At the r²SCAN level, an O atom (bonded to 1 Ga and 3 Zn; 2.99 Å from the defect) at an O vacancy holding two H (charge 0; as two H on metals; the missing O was bonded to 4 Zn; nearest metals Zn at 1.7 Å, Zn at 1.8 Å, Zn at 2.8 Å, Zn at 2.9 Å and Zn at 3.7 Å) in amorphous Ga-Zn oxide (Ga:Zn = 1:5) (remark: such values missed their lab check; a learned potential made the glass) shows a nuclear quadrupole coupling constant C_Q of ¹⁷O of -2.98 MHz and a ηQ of 0.17.
According to HSE, RhZn in No. 221 (remark: not checked against measurements) has a ballistic-limit conductance per cross-sectional area, current crossing the (001) plane of 1.06 ×10¹⁵ S/m², a ballistic-limit conductance per cross-sectional area, current crossing the (110) plane of 1.01 ×10¹⁵ S/m², a ballistic-limit conductance per cross-sectional area, current crossing the (111) plane of 1.01 ×10¹⁵ S/m² and an average Sharvin conductance per unit area over all plane orientations of 1.02 ×10¹⁵ S/m².
According to rev-vdW-DF2//r²SCAN+rVV10, the reaction Al(Me2amd)2* + F* → Al vacancy + AlF(Me2amd)2(g) (Me2amd = N,N'-dimethylacetamidinate) at a top Al atom (originally bonded to 5 F) on α-AlF₃(011̄2) (CN = 5 site) (1.92 nm² cell) (remark: not checked against measurements; a state may be metastable) has an energy required for desorption of the etch product of 4.04 eV.
According to r²SCAN, monoclinic (P21/c) Hf0.5Zr0.5O2 with Cd on 6.25% of the cation sites and compensating vacancies on 3.12% of the O sites (stress-free, one quasi-random Hf15Zr15Cd2O62 cell) (remark: not checked against measurements) has a total energy difference with respect to the polar Pca2_1 polymorph of -49.1 meV per formula unit.